Within HSE, Ca2GeO4 in Fddd is found to have a harmonic average of the effective mass of holes over crystal directions of 1.557 m₀, an arithmetic mean of the Voigt and Reuss shear moduli of 45.94 GPa, a Hill Young's modulus EH of 119.2 GPa, a Poisson's ratio from the Hill-averaged bulk and shear moduli of 0.297, a polycrystalline longitudinal sound velocity of 6.588 km s⁻¹ and a speed of sound (shear waves, polycrystal) of 3.538 km s⁻¹.